DFT results

surface step CH3OH* + F* → CH3O* + HF* on the (111) face of molybdenum / rev-vdW-DF2 / TS O···H distance (bond cleavage) 2.34 Å / H···F distance in the TS geometry (bond making) 0.97 Å / magnitude of the TS imaginary frequency with the slab atoms held fixed 307 cm^-1 / net atomic Bader charges summed over the adsorbate in the transition state -0.72 e / ΔE_ZPE‡ for the forward reaction -0.08 eV